DFT results

PdSeO3, neutral Se vacancy in a sheet, 40-atom cell by AM05 → computed energy gap between occupied and unoccupied states 0.114 eV
In3AlAs4 (Pm), As_Al^× defect (site 2 of 2), 32-atom cell by r2SCAN → computed energy gap between occupied and unoccupied states 0.000 eV
Bi2S3O12 (C2/c), Ge_Bi defect, 1 in 4 by DD-r2SCANH → computed energy gap between occupied and unoccupied states 3.884 eV, total magnetic moment per cell 1 Bohr magnetons
Mo4S5Se3 (P3m1) by r2SCAN+D3(BJ) → computed energy gap between occupied and unoccupied states 0.066 eV